Formula	Space group	Case	Method	Remark	Result
Hf3 Se1 (1 1 0) surface	Cmcm	10.1-Å-thick slab	vdW-DF-cx	-	work function 3.71 eV
Fr2 Ni3 Te4	Fmmm	-	GGA-PBEsol	doubtful	hole mass (harmonic mean over directions) 0.779 m_e
TaMoN	P4/nmm	(110) surface, 4.3 Å film	r²SCAN+SOC	-	work function 3.80 eV
Cs1 Pd1 Rb1 S2 (0 1 0) surface	Imm2	11.0-Å-thick slab	HSE	-	mean distance to the nearest neighbour 2.749 Å; distance between the film's outermost nuclei 10.19 Å; shortest distance between two atoms 2.387 Å